Computed values

Crystal; System; Functional; Remark; Segregation energy of lutetium relative to the middle of the film, negative if favourable [eV per Lu]
substrate-free Hf₀.₅Zr₀.₅O₂ film with a thickness of 6 cation layers, cut parallel to the (100) plane of the polar Pca21 crystal; polar axis ∥ c, Hf–Zr alternating planes, 1×2 cell, bare, 2 Lu on Hf and 1 V_O per 51 Å² cell, dopants at the outermost cation layer of the lower-vacuum-level face (as found before doping); LDA on r²SCAN+rVV10 geometries; "the same calculation in r2SCAN+rVV10 missed its lab check; the doped film is only metastable; includes a rearrangement of a face with the dopants in the middle"; -0.383
a free-standing (001) film of 6 cation layers cut from polar orthorhombic (Pca21) ZrO2; polar axis c, 1×2 cell, with 2 × (OH⁻ added on the positive face and H⁺ added on the negative face), doped with 2 Lu for Zr and 1 O vacancy per 53 Å² cell, dopants in the outermost cation layer at the polarization's negative face; LDA on r²SCAN+rVV10 geometries; "the same calculation in r2SCAN+rVV10 missed its lab check; the doped film is only metastable with the dopants in the middle; includes a rearrangement of a face with the dopants in the middle"; -0.149